Simulation summary

DFT-HSE06 predicts that ScVO₃ in R3c has a net magnetic moment of 0.40 μB/atom.